compound; symmetry; theory; result
RbSnBrCl₂; P2₁/m; r²SCAN+rVV10; "field gradient Vzz (Rb) -0.99 ×10²¹ V/m²; field gradient's asymmetry (Rb) 0.30; quadrupole coupling size (Rb) 3.21 MHz; highest NQR line (Rb) 1.63 MHz; field gradient Vzz (Sn) -17.0 ×10²¹ V/m²; field gradient's asymmetry (Sn) 0.20"
LaCoGeSi; P21/m; r²SCAN; "field gradient Vzz (La) 3.63 ×10²¹ V/m²; field gradient's asymmetry (La) 0.36; quadrupole coupling size (La) 18.1 MHz; highest NQR line (La) 3.82 MHz; field gradient Vzz (Co) 3.98 ×10²¹ V/m²; field gradient's asymmetry (Co) 0.88"